Computed values

According to r²SCAN+rVV10, S-covered Cu(110) at a coverage of 5.6 S atoms/nm², starting from the clean surface (0.72 nm² surface cell) has a mean Bader charge of added S bonded to 5 Cu of -0.72 e and a r(S-Cu), average bond length for added S atoms bonded to 5 Cu of 2.381 Å.
According to r²SCAN+rVV10, α-cristobalite SiO2(101) with 4.9 single silanols per nm², after adsorbing 1.2 HF per nm² (1.63 nm² cell) has a mean Bader charge of added F bonded to 1 Si of -0.87 e and a r(F-Si), average bond length for added F atoms bonded to 1 Si of 1.586 Å.
According to r²SCAN+rVV10, HCl-covered Si(110):H (one H atop each top-layer Si atom, 2.4 adsorbed HCl per nm²) (1.25 nm² surface cell) (remark: a rebuilt layer, which a real surface needn't reach) has a mean Bader charge of added Cl bonded to 1 Si of -0.78 e and a r(Cl-Si), average bond length for added Cl atoms bonded to 1 Si of 2.069 Å.
At the r²SCAN+rVV10 level, a rearranged form of bare monoclinic HfO2(001), after replacing 0.9 O per nm² by 2 Br each (1.05 nm² cell) shows a mean Bader charge of added Br bonded to 2 Hf of -0.67 e and a r(Br-Hf), average bond length for added Br atoms bonded to 2 Hf of 2.756 Å.
At the r²SCAN+rVV10 level, β-Si₃N₄(0001) with 6.0 × 10¹⁴ F/cm² and 6.0 × 10¹⁴ NH/cm², after taking up 0.7 × 10¹⁴ HF/cm² (1.50 nm² surface cell) shows a mean Bader charge of added F bonded to 1 H of -0.76 e and a r(F-H), average bond length for added F atoms bonded to 1 H of 0.937 Å.
At the r²SCAN+rVV10 level, originally adsorbate-free bixbyite In₂O₃(111) following oxygen-to-fluorine exchange (5.1 O removed per nm², 2 F added per O removed) (1.78 nm² surface cell) (remark: a rebuilt layer, which a real surface needn't reach) shows a mean Bader charge of added F bonded to 2 In of -0.76 e and a r(F-In), average bond length for added F atoms bonded to 2 In of 2.155 Å.
At the r²SCAN+rVV10 level, H adsorbed on clean AlN(101̄0), coverage 13.0 nm⁻² (0.93 nm² surface cell) shows a mean Bader charge of added H bonded to 1 Al of -0.77 e and a r(H-Al), average bond length for added H atoms bonded to 1 Al of 1.592 Å.
At the r²SCAN+rVV10 level, initially bare Si0.5Ge0.5(100), with buckled dimers (p(2×2)), after adsorbing 6.5 F per nm² (1.23 nm² cell) (remark: a rebuilt layer, which a real surface needn't reach; one random arrangement of the alloy) shows a mean Bader charge of added F bonded to 1 Si of -0.87 e and a r(F-Si), average bond length for added F atoms bonded to 1 Si of 1.594 Å.